BaTiO3 (space group P4mm), tetragonal perovskite cell, [111] tension, otherwise stress-free; r2SCAN (remark: in r2SCAN the structure is unstable, or nearly so, even before it's strained; the structure may change to another form before the highest stress); true tensile stress at 15% strain 12.6 GPa; true tensile stress at 17.5% strain 12.4 GPa
CuPd (space group Pm-3m), stretched along [111], otherwise unconstrained; PBEsol; true tensile stress at 1% strain 2.46 GPa; true tensile stress at 2.5% strain 5.65 GPa; true tensile stress at 5% strain 9.97 GPa; true tensile stress at 7.5% strain 13.2 GPa
SiC (space group P63mc), 6H polytype, in tension along [2-1-10], other stresses relaxed; RPBE; true tensile stress at 15% strain 43.9 GPa; true tensile stress at 17.5% strain 47.2 GPa; true tensile stress at 20% strain 49.7 GPa; true tensile stress at 22.5% strain 51.3 GPa; true tensile stress at 25% strain 52.2 GPa; true tensile stress at 27.5% strain 52.6 GPa
AlN (space group F-43m), stretched along [110], otherwise unconstrained; PBEsol; true tensile stress at 1% strain 3.00 GPa; true tensile stress at 2.5% strain 7.14 GPa; true tensile stress at 5% strain 13.2 GPa; true tensile stress at 7.5% strain 18.1 GPa; true tensile stress at 10% strain 22.0 GPa; true tensile stress at 12.5% strain 25.0 GPa
InP (space group F-43m), ordered alloy with beryllium at a site fraction x = 1/8 on the indium sublattice, F-43m In7BeP8 cell, zero net charge, [111] tensile loading, transverse and shear stresses relaxed; r2SCAN; true tensile stress at 12.5% strain 9.01 GPa; true tensile stress at 15% strain 10.1 GPa; true tensile stress at 17.5% strain 11.0 GPa; true tensile stress at 18.9% strain 11.0 GPa; true tensile stress at 19.5% strain 11.0 GPa; true tensile stress at 20% strain 10.9 GPa
Ni (space group Fm-3m), stretched along [100], otherwise unconstrained; r2SCAN (remark: past the first instability in PBEsol); true tensile stress at 15% strain 28.4 GPa; true tensile stress at 17.5% strain 31.8 GPa; true tensile stress at 20% strain 34.5 GPa; true tensile stress at 22.5% strain 36.5 GPa; true tensile stress at 25% strain 38.0 GPa; true tensile stress at 27.5% strain 39.0 GPa
Rh (space group Fm-3m), [111] tensile test at a constant confining pressure of 4 GPa, other stresses relaxed, stress and strain measured from the hydrostatically compressed state; r2SCAN (remark: run without spin, though a magnetic state lies lower at the highest stress; past the first instability in r2SCAN); true tensile stress at 10% strain 34.4 GPa; true tensile stress at 12.5% strain 38.3 GPa; true tensile stress at 15% strain 40.8 GPa; true tensile stress at 17.5% strain 42.4 GPa; true tensile stress at 20% strain 43.1 GPa; true tensile stress at 22.5% strain 43.2 GPa
NiAl (space group Pm-3m), under a constant hydrostatic tension of 2 GPa, in tension along [100], other stresses relaxed, stress and strain counted from the hydrostatic state; RPBE; true tensile stress at 30% strain 16.3 GPa; true tensile stress at 32.5% strain 18.9 GPa; true tensile stress at 35% strain 21.5 GPa; true tensile stress at 37.5% strain 23.9 GPa